{"formula": "the reaction CH2CHNCH2* → CH2CNCH2* + H* on Si-terminated NiSi2(111)", "xc": "harmonic transition-state theory on RPBE//rev-vdW-DF2", "log10 of the forward rate constant in s⁻¹ (200 °C)": -0.1, "log10 of the forward rate constant in s⁻¹ (300 °C)": 2.2, "log10 of the forward rate constant in s⁻¹ (400 °C)": 3.9, "log10 of the backward rate constant in s⁻¹ (300 °C, per site at unit coverages)": 7.0, "log10 of the reaction probability per collision from the gas (300 °C)": -7.8}
{"formula": "clean ruthenium (0001) surface", "case": "full inhibitor layer of hexamethyldisilazane (bound by SiMe3(NHSiMe3) → Si2C6H18N* + ½ H2), 1.57 nm² cell, 1.9 molecules per nm²", "xc": "rev-vdW-DF2//r2SCAN+rVV10", "remark": "r2SCAN+rVV10 missed its lab check on layers' densities and losses", "mean reaction energy per molecule [eV]": -1.02, "reaction energy of putting back the most weakly held molecule [eV]": -1.00}
{"formula": "Co(CO)3(NO) adsorbed on bare α-Al2O3(0001)", "case": "coverage 0.73 per nm², intact", "xc": "r2SCAN+rVV10", "remark": "a bond of the surface opens", "shortest bond from adsorbate O to surface Al [Å]": 1.82, "shortest bond from adsorbate C to surface O [Å]": 1.33, "largest change in C-O bond length on adsorption [Å]": 0.144, "largest change in Co-C bond length on adsorption [Å]": 0.122, "largest change in N-O bond length on adsorption [Å]": 0.059}
{"formula": "Ge:Ga (Fd-3m, 3.12 at.% substitutional, N_Ga = 1.4×10²¹ cm⁻³)", "case": "periodic array of neutral dopants, at the undoped r2SCAN lattice, no spin-orbit coupling, conduction band edge taken at L", "xc": "LAK on r2SCAN geometries", "remark": "not checked against measurements", "Fermi level below the valence band edge (undoped host with as many holes in jellium) [eV]": 0.484}
{"formula": "monoclinic HfO2", "case": "defect pair of a La dopant on a Hf site and an O vacancy, charge +2, spin 1/2, on the O site with 3 Hf at a mean 2.08 Å, about C1 symmetry, nucleus: La with 8 O at 2.22 to 3.26 Å, part of the defect, 3.26 Å from the atom with the most spin", "xc": "r2SCAN on HSE06 geometries", "net spin on the atom (in its Voronoi cell) [electrons]": -0.004}
{"formula": "the gas-phase ion-pair formation e⁻ + SnCl4(py) → SnCl4⁻ + pyridine⁺ + e⁻", "case": "py: pyridine", "xc": "B2GP-PLYP-D3(BJ)//ωB97X-D3(BJ)", "remark": "not checked against measurements", "thermochemical threshold energy at 0 K [eV]": 7.41}
{"formula": "clean molybdenum (110) surface", "case": "MoO2Br2 adsorbed, 1.12 nm² cell", "xc": "transition-state theory on r2SCAN+rVV10", "remark": "the adsorbed molecule has a nearly broken bond", "Arrhenius activation energy of molecular desorption (250 °C) [eV]": 5.58, "log10 of the prefactor of molecular desorption in s⁻¹ (250 °C)": 18.3, "log10 of the rate constant of molecular desorption in s⁻¹ (150 °C)": -48.2, "log10 of the rate constant of molecular desorption in s⁻¹ (250 °C)": -35.5, "log10 of the rate constant of molecular desorption in s⁻¹ (350 °C)": -26.9, "log10 of the rate constant of molecular desorption in s⁻¹ (450 °C)": -20.7}
{"formula": "diamond cubic Si", "sg": "Fd-3m", "case": "Pt on Si's site next to interstitial F, charge +1, atom: Si with 1 F at 1.63 Å and 3 Si at 2.33 Å, 1.6 Å from the defect", "xc": "PBEsol ΔSCF on r2SCAN geometries", "remark": "such values missed their lab check; one k-point can split like atoms by about 0.3 eV; the frozen core may make Si's shifts 10 to 20% too large", "core-level Si 2p binding-energy shift (relative to the perfect crystal) [eV]": 1.03}
{"formula": "α-cristobalite SiO2 (101) with silanol number αOH = 4.9 nm⁻² (single silanols)", "case": "O atom (in H3O3Si; bonded to 2 O) of the adsorbed product of the step O-SiH3* + O3 → O-SiH2(OOOH)* (earlier: SiH3(NiPr2) binds at O-H and loses NiPr2 as HNiPr2), coverage 0.61 per nm²", "xc": "HSE06 ΔSCF on r2SCAN+rVV10 geometries", "remark": "not checked against measurements; the product may have lower forms; less sure, as electrons probably drifted into a level that the hole pulls down", "core-level O 1s binding-energy shift (relative to O bonded to 2 O in gaseous O3) [eV]": -6.35}
{"formula": "wurtzite Al0.67Sc0.33N with Ga on 8.33% of the cation sites", "case": "(0001) film at -1% biaxial strain, one quasi-random Al28Sc16Ga4N48 cell", "xc": "DFT-LDA", "remark": "the same calculation in r2SCAN+rVV10 missed its lab check", "electromechanical coupling kt² [%]": 17.8}
{"formula": "4H-SiC", "sg": "P63mc", "case": "C on Si's site next to interstitial O, in its lowest form at each charge", "xc": "HSE06 hybrid DFT", "remark": "not checked against measurements", "relaxation volume (charge 0) [Å³]": -1.0, "slope of the formation energy with tensile biaxial strain in the (001) plane (charge 0) [meV/%]": 223, "slope of the formation energy with tensile strain under uniaxial stress along [100] (charge 0, minimum over orientations) [meV/%]": 63, "slope of the formation energy with tensile strain under uniaxial stress along [100] (charge 0, maximum over orientations) [meV/%]": 122}
{"formula": "a-In–Ga–Zn–O with cation ratio In:Ga:Zn = 2:2:1", "case": "O atom (neighbours Ga at 1.79 Å (which has 4 O), In at 2.16 Å (5 O), In at 2.21 Å (5 O)), defect-free, quenched sample 5", "xc": "r2SCAN ΔSCF", "remark": "not checked against measurements; a learned potential made the glass", "core-level O 1s binding-energy shift (relative to its element's mean in the defect-free film) [eV]": 0.01}
{"formula": "CH3CCH adsorbed on Si-terminated MnP-type RhSi(011) (axes b < a < c)", "xc": "detailed balance with unit sticking on RPBE//rev-vdW-DF2", "remark": "the same calculation in rev-vdW-DF2 missed its lab check on binding energies", "log10 of the desorption rate constant in s⁻¹ (200 °C)": 4.8, "log10 of the desorption rate constant in s⁻¹ (300 °C)": 7.1, "log10 of the desorption rate constant in s⁻¹ (400 °C)": 8.6}
{"formula": "isolated neutral Rb–Sr atom pair", "case": "lowest electronic state found, relative to the separate atoms", "xc": "scalar-relativistic LDA", "remark": "not checked against measurements", "interaction energy (2.2 Å apart) [eV]": 4.399, "interaction energy (2.4 Å apart) [eV]": 2.736, "interaction energy (2.6 Å apart) [eV]": 1.818, "interaction energy (2.8 Å apart) [eV]": 1.266, "interaction energy (3 Å apart) [eV]": 0.896, "interaction energy (3.25 Å apart) [eV]": 0.414}
{"formula": "ZnInGaO4", "sg": "#160", "case": "Si interstitial", "xc": "HSE06 hybrid DFT", "remark": "this charge state isn't settled", "distance from the Si atom to its nearest neighbour, O (charge +2) [Å]": 1.70}
{"formula": "aqueous [MnF2(OH)(H2O)]⁻", "case": "distorted tetrahedral, sextet", "xc": "B3LYP-D4/C-PCM with no outer waters", "bond length from Mn to F [Å]": 1.988, "bond length from Mn to hydroxide [Å]": 1.998, "bond length from Mn to water [Å]": 2.244}
{"formula": "anatase-phase TiO2 with 2 Ti replaced by Al and 2 O replaced by Cl in a cell of 8 formula units", "case": "lowest arrangement found, stress-free, space group P-1", "xc": "DFT (PBEsol)", "remark": "not checked against measurements", "calculated band gap [eV]": 2.48}
{"formula": "gas-phase reaction Si(CH3)3(N(C(CH3)(NCH(CH3)2))(CH(CH3)2)) → Si(CH3)3(N(C(CH3)(NH))(CH(CH3)2)) + CH3CHCH2", "xc": "rev-vdW-DF2//PBE0-D3(BJ)", "remark": "not checked against measurements; a species has a lower, rearranged form", "reaction enthalpy at 298 K [kJ/mol]": 73.7}
{"formula": "cubic Y2O3", "case": "defect pair of an Al dopant on an Y site and the H interstitial, in its lowest form at each charge", "xc": "DD-r2SCAN", "remark": "the pair may not be bound; not checked against measurements", "transition level above valence band (+1/-1) [eV]": 4.49, "pressure coefficient of the transition level's height above the valence band (+1/-1) [meV/GPa]": -13, "pressure coefficient of the transition level's depth below the conduction band (+1/-1) [meV/GPa]": 42}
{"formula": "a (111) superlattice of perovskite SrTiO3 and CaZrO3", "case": "1 and 1 cation planes in turn, stress-free, space group Pc, pseudocubic axes a ≤ b ≤ c", "xc": "DFT (PBEsol)", "remark": "not checked against measurements; the cell is polar, so this may be a frozen ferroelectric's response; omits the quantum motion that keeps real SrTiO3 non-polar", "ionic polarization from formal charges [μC/cm²]": 3.2}
{"formula": "Cl_Si substitutional defect at the coincidence-site interface of tetragonal-phase WSi2(110) and Ta-terminated WC-structured TaN(0001)", "case": "one solute atom per 0.71 nm², matched at 4:9 surface cells, rotated by 0.2°, TaN strained by 3.1% and 2.3%", "xc": "DFT (PBEsol)", "remark": "the same calculation in r2SCAN missed its lab check; an idealized interface, with no sites tried inside the TaN; the conductor would break within itself first", "Rice-Wang change in the work of separation per solute atom (negative if embrittling) (solute on the WSi2 fracture surface) [eV]": -3.22}
{"formula": "splitting of SnH2(SiH3)⁺ in vacuum into neutral SnH2 and the SiH3 cation", "xc": "ωB97M-V//ωB97X-D3(BJ)", "remark": "not checked against measurements", "dissociation energy at 0 K [eV]": 2.59}
{"formula": "t-phase Hf0.5Zr0.5O2 (space group P42/nmc) with 12.5 cation% Gd and 12.5 cation% Ta", "case": "stress-free, one quasi-random Hf12Zr12Gd4Ta4O64 cell", "xc": "DFT (PBEsol)", "remark": "not checked against measurements", "shortest edge of the pseudocubic cell [Å]": 5.100, "middle edge of the pseudocubic cell [Å]": 5.111, "longest edge of the pseudocubic cell [Å]": 5.179}
{"formula": "the reaction SiHF* → SiF* + H* on Si-terminated IrSi(011) (axes b < a < c)", "xc": "harmonic transition-state theory on r2SCAN+rVV10//rev-vdW-DF2", "remark": "the same calculation in rev-vdW-DF2 missed its lab check on barriers", "log10 of the forward rate constant in s⁻¹ (200 °C)": 6.3, "log10 of the forward rate constant in s⁻¹ (300 °C)": 7.4, "log10 of the forward rate constant in s⁻¹ (400 °C)": 8.2, "log10 of the backward rate constant in s⁻¹ (300 °C, per site at unit coverages)": 7.8}
{"formula": "the aqueous cleavage of the Si-Si bond of Si(OSiH3)(SiH3)2-SiH3 (a cluster model of silicon under its native oxide) by F⁻", "case": "3 further explicit waters, etchant at 1 mol/L, associative path", "xc": "PBE0-D3(BJ)/SMD//B3LYP-D4", "remark": "this method missed its lab check", "Gibbs energy of the reactant complex relative to the separated reactants (25 °C) [kJ/mol]": 33.1, "Gibbs energy of the first transition state relative to the separated reactants (Si-F forms, 25 °C) [kJ/mol]": 60.8, "Gibbs energy of the first intermediate relative to the separated reactants (adduct, 25 °C) [kJ/mol]": 48.1, "Gibbs energy of the second intermediate relative to the separated reactants (with the bond broken and a new group on the center, 25 °C) [kJ/mol]": 79.2, "Gibbs energy of the third transition state relative to the separated reactants (2 H transfers, 25 °C) [kJ/mol]": 101.7, "Gibbs energy of the product complex relative to the separated reactants (25 °C) [kJ/mol]": -28.7}
{"formula": "the aqueous equilibrium [Ru(C6H5N3)(H2O)5]³⁺ ⇌ [Ru(C6H5N3)(OH)(H2O)4]²⁺ + H⁺", "case": "ligand, in any protonation state: benzotriazole", "xc": "PBE0-D3(BJ)/SMD//B3LYP-D4 with no outer waters and a literature proton hydration energy", "remark": "the same calculation in ωB97M-V/SMD missed its lab check; the method's mean absolute error on like measurements is 4.1 log units", "pKa at 25 °C": -5.9}
{"formula": "aqueous equilibrium [AsO2(OH)2]⁻ + H3PO4 ⇌ [As(HPO4)(OH)4]⁻", "case": "ligand, in any protonation state: phosphate", "xc": "ωB97M-V/SMD//B3LYP-D4 with 12 explicit outer waters plus a DLPNO-CCSD(T) correction found without them", "remark": "not checked against measurements, and ωB97M-V/SMD's mean absolute error on binding constants is 1.8 log units", "log10 of the equilibrium constant at 25 °C": -8.4}
{"formula": "(001) HfSi2 surface", "sg": "#63", "case": "C49 structure, axes c < a < b, 18.2 Å slab, relaxed in the 1×1 cell, cut between atomic planes 1.82 Å apart, with Hf and Si outermost on both sides, for the Hf atom 0.24 Å below the outermost atom", "xc": "r2SCAN meta-GGA", "outward displacement from the bulk site [Å]": -0.09, "lateral displacement from the bulk site [Å]": 0.02, "Bader charge [e]": 1.43, "shortest Hf-Si distance [Å]": 2.63}
{"formula": "tetragonal BaTiO3", "sg": "P4mm", "case": "P on Ba's site", "xc": "DD-RSH-CAM", "remark": "the perfect host is probably unstable at 0 K", "transition level above valence band (+3/+1) [eV]": 2.66, "transition level below conduction band (+3/+1) [eV]": 1.70}
{"formula": "gaseous InH(NMe3)", "case": "name: hydrido(trimethylamine)indium", "xc": "B2GP-PLYP-D3(BJ)//ωB97X-D3(BJ)", "remark": "not checked against measurements; the ion is at best metastable", "anion vertical detachment energy (the anion is in loosely held pieces) [eV]": 0.29}
{"formula": "Br-adsorbed Ge(100) (θ = 3.1 Br/nm², clean starting surface: p(2×2), buckled dimers)", "case": "1.28 nm² cell", "xc": "r2SCAN+rVV10", "mean Bader charge before the modification (surface Ge bonded to 1 Br of the added atoms) [e]": 0.07, "mean Bader charge after the modification (surface Ge bonded to 1 Br of the added atoms) [e]": 0.40, "mean length of the intact back bonds to Ge before the modification (surface Ge bonded to 1 Br of the added atoms) [Å]": 2.500, "mean length of the intact back bonds to Ge after the modification (surface Ge bonded to 1 Br of the added atoms) [Å]": 2.480}
{"formula": "the intermediate in the aqueous cleavage of the B-F bond of [B(OH)2F-F]⁻ by acid hydrolysis with H3O⁺", "case": "3 further explicit waters, etchant at 1 mol/L, dissociative path; at this point: with the bond broken and nothing in its place", "xc": "ωB97M-V/SMD//B3LYP-D4", "intrinsic atomic orbital charge on the central B [e]": 1.06, "intrinsic atomic orbital charge on the leaving F [e]": -0.59}